DFT results

At the r²SCAN+rVV10 level, a Ti adatom on Pt(111) (remark: the program warned about an electronic state) shows a closest Pt separation at the energetically most favourable adsorption site of 2.33 Å, an adatom z coordinate at its ground-state site, with the clean surface's topmost atom at z = 0 of 1.64 Å, a Bader charge at the lowest-energy site of 1.46 e, an absolute value of the Hirshfeld-projected spin moment on the adatom, most stable site of 0.00 μ_B and a hcp−fcc hollow-site energy difference of -0.029 eV. At the r²SCAN+rVV10 level, a single Co adatom on one layer of pseudomorphic Pt on Ru(0001) (remark: the added element's arrangement is assumed) shows a closest Pt separation at the energetically most favourable adsorption site of 2.44 Å, an adatom z coordinate at its ground-state site, with the clean surface's topmost atom at z = 0 of 1.94 Å, a Bader charge at the lowest-energy site of 0.60 e, an absolute value of the Hirshfeld-projected spin moment on the adatom, most stable site of 2.41 μ_B and a hcp−fcc hollow-site energy difference of 0.003 eV. According to r²SCAN+rVV10, a single Ir adatom on one layer of pseudomorphic Pt on Ir(111) (remark: functionals disagree on its spin; the added element's arrangement is assumed) has a closest Pt separation at the energetically most favourable adsorption site of 2.51 Å, an adatom z coordinate at its ground-state site, with the clean surface's topmost atom at z = 0 of 1.95 Å, a Bader charge at the lowest-energy site of 0.05 e, an absolute value of the Hirshfeld-projected spin moment on the adatom, most stable site of 1.11 μ_B and a hcp−fcc hollow-site energy difference of 0.103 eV. At the r²SCAN+rVV10 level, a single Cu adatom on one layer of pseudomorphic Pt on W(110) (remark: the added element's arrangement is assumed) shows a closest Pt separation at the energetically most favourable adsorption site of 2.47 Å, an adatom z coordinate at its ground-state site, with the clean surface's topmost atom at z = 0 of 1.78 Å, a Bader charge at the lowest-energy site of 0.21 e and an absolute value of the Hirshfeld-projected spin moment on the adatom, most stable site of 0.00 μ_B.